First-principles data

Compound, Symmetry, Method, Result
Ag₉Ge₂O₁₁N, "P1, #1", DFT (r2SCAN), "Ag 4d orbital occupancy per atom 9.8; silver 4d band centre (filled states only, valence band top at zero) -2.52 eV; Ge 4s orbital occupancy per atom 0.5; germanium 4s band centre (filled states only, valence band top at zero) -7.99 eV; Ge 4p orbital occupancy per atom 1.0; germanium 4p band centre (filled states only, valence band top at zero) -5.10 eV"
SrGe₇P₁₂, "R3̄, #148", DFT (r2SCAN), "Ge 4s orbital occupancy per atom 1.3; germanium 4s band centre (filled states only, valence band top at zero) -9.42 eV; Ge 4p orbital occupancy per atom 2.5; germanium 4p band centre (filled states only, valence band top at zero) -4.82 eV; P 3p orbital occupancy per atom 3.5; phosphorus 3p band centre (filled states only, valence band top at zero) -3.52 eV"
YCeO₂S, "P3m1, #156", DFT (r2SCAN), "Ce 5d orbital occupancy per atom 1.3; cerium 5d band centre (filled states only, valence band top at zero) -5.16 eV; Ce 4f orbital occupancy per atom 1.2; cerium 4f band centre (filled states only, valence band top at zero) -0.61 eV; Y 4d orbital occupancy per atom 1.2; yttrium 4d band centre (filled states only, valence band top at zero) -4.99 eV"
Ca3Zn2Si3, Cmcm, DFT (r2SCAN), "Zn 3d orbital occupancy per atom 10; zinc 3d band centre (filled states only, Fermi level at zero) -7.97 eV; Si 3p orbital occupancy per atom 4.0; silicon 3p band centre (filled states only, Fermi level at zero) -2.64 eV"
HgAgRbBr₅, "C2/c, #15", r²SCAN+rVV10, "Br 4p orbital occupancy per atom 5.5; bromine 4p band centre (filled states only, Fermi level at zero) -1.90 eV"
ilmenite-type VCuO₃, "R3̄, #148", DFT (r2SCAN), "Cu 3d orbital occupancy per atom 9.5; copper 3d band centre (filled states only, valence band top at zero) -1.17 eV; V 3d orbital occupancy per atom 3.0; vanadium 3d band centre (filled states only, valence band top at zero) -4.58 eV; O 2p orbital occupancy per atom 4.9; oxygen 2p band centre (filled states only, valence band top at zero) -4.92 eV"
MoSn₂NaF₈, "P1̄, #2", r²SCAN+U, "F 2p orbital occupancy per atom 5.6; fluorine 2p band centre (filled states only, valence band top at zero) -4.54 eV"
Pa₉O₂N₁₄, "P3̄, #147", DFT (r2SCAN), "N 2p orbital occupancy per atom 3.7; nitrogen 2p band centre (filled states only, Fermi level at zero) -1.83 eV"
C₁₅H₁₃CdN₃O₅S, "P1̄, #2", r²SCAN+rVV10, "C 2p orbital occupancy per atom 2.8; carbon 2p band centre (filled states only, valence band top at zero) -4.86 eV; O 2p orbital occupancy per atom 5.0; oxygen 2p band centre (filled states only, valence band top at zero) -2.86 eV; S 3p orbital occupancy per atom 1.2; sulfur 3p band centre (filled states only, valence band top at zero) -6.02 eV"
AlGa₆Ag₃, "P3̄m1, #164", DFT (r2SCAN), "Al 3p orbital occupancy per atom 1.9; aluminum 3p band centre (filled states only, Fermi level at zero) -5.06 eV"
Eu4LuSn3S12, Pmc21, DFT (r2SCAN), "Eu 5d orbital occupancy per atom 1.5; Eu 4f orbital occupancy per atom 6.7; europium 4f band centre (filled states only, Fermi level at zero) -0.31 eV; Lu 5d orbital occupancy per atom 1.8; Lu 4f orbital occupancy per atom 14; lutetium 4f band centre (filled states only, Fermi level at zero) -5.29 eV"
Zr₄LaS₈, "R3̄m, #166", DFT (r2SCAN), "La 5d orbital occupancy per atom 1.8; La 4f orbital occupancy per atom 0.3; lanthanum 4f band centre (filled states only, Fermi level at zero) -2.65 eV; Zr 4d orbital occupancy per atom 2.8; S 3p orbital occupancy per atom 4.6; sulfur 3p band centre (filled states only, Fermi level at zero) -4.13 eV"
Ga₃Au₄Ag₂, "Cmce, #64", DFT (r2SCAN), "Ga 4p orbital occupancy per atom 2.4; gallium 4p band centre (filled states only, Fermi level at zero) -4.00 eV"
NpFr₂O₂Br₄, "P2₁/c, #14", r²SCAN+U, "Br 4p orbital occupancy per atom 5.4; bromine 4p band centre (filled states only, valence band top at zero) -0.80 eV"
Au₄Pt₂La, "I4/mmm, #139", DFT (r2SCAN), "Au 5d orbital occupancy per atom 9.6; gold 5d band centre (filled states only, Fermi level at zero) -4.78 eV"
Ru₅Fe, "Amm2, #38", DFT (r2SCAN), "Fe 3d orbital occupancy per atom 6.6; iron 3d band centre (filled states only, Fermi level at zero) -3.17 eV; Ru 4d orbital occupancy per atom 7.2; ruthenium 4d band centre (filled states only, Fermi level at zero) -3.28 eV"
RhPt₃Te₈, "C2/m, #12", r²SCAN+rVV10, "Te 5p orbital occupancy per atom 4.1; tellurium 5p band centre (filled states only, Fermi level at zero) -3.72 eV"
Al₂CeBa₃O₈, "P3̄m1, #164", DFT (r2SCAN), "Ba 5p orbital occupancy per atom 5.9; barium 5p band centre (filled states only, valence band top at zero) -11.03 eV; Ce 5d orbital occupancy per atom 1.6; cerium 5d band centre (filled states only, valence band top at zero) -3.23 eV; Ce 4f orbital occupancy per atom 0.9; cerium 4f band centre (filled states only, valence band top at zero) -1.99 eV"
Ir₅PdS₈, "F4̄3m, #216", DFT (r2SCAN), "Pd 4d orbital occupancy per atom 9.1; palladium 4d band centre (filled states only, Fermi level at zero) -2.78 eV; Ir 5d orbital occupancy per atom 7.6; iridium 5d band centre (filled states only, Fermi level at zero) -3.18 eV; S 3p orbital occupancy per atom 4.3; sulfur 3p band centre (filled states only, Fermi level at zero) -5.05 eV"
ScK₂CsCl₆, "R3, #146", r²SCAN+rVV10, "Cs 5p orbital occupancy per atom 6.0; cesium 5p band centre (filled states only, valence band top at zero) -5.93 eV; K 3p orbital occupancy per atom 6.0; potassium 3p band centre (filled states only, valence band top at zero) -11.10 eV; Sc 3d orbital occupancy per atom 1.5; Cl 3p orbital occupancy per atom 5.6"
Ba3TaAs4, Pnma, r²SCAN+rVV10, "Ba 5p orbital occupancy per atom 6.0; barium 5p band centre (filled states only, Fermi level at zero) -13.52 eV; Ta 5d orbital occupancy per atom 4.0; tantalum 5d band centre (filled states only, Fermi level at zero) -2.36 eV; As 4s orbital occupancy per atom 1.7; arsenic 4s band centre (filled states only, Fermi level at zero) -10.12 eV"
La6AuGe2, Immm, DFT (r2SCAN), "Ge 4s orbital occupancy per atom 1.3; germanium 4s band centre (filled states only, Fermi level at zero) -8.08 eV; Ge 4p orbital occupancy per atom 2.8; germanium 4p band centre (filled states only, Fermi level at zero) -2.03 eV"
HfRhPtAu, I-4m2, DFT (r2SCAN), "Hf 5d orbital occupancy per atom 2.9; hafnium 5d band centre (filled states only, Fermi level at zero) -3.12 eV; Rh 4d orbital occupancy per atom 8.4; rhodium 4d band centre (filled states only, Fermi level at zero) -2.06 eV; Pt 5d orbital occupancy per atom 9.0; platinum 5d band centre (filled states only, Fermi level at zero) -3.38 eV"
La2RuAg, Amm2, DFT (r2SCAN), "Ag 4d orbital occupancy per atom 9.7; silver 4d band centre (filled states only, Fermi level at zero) -5.27 eV"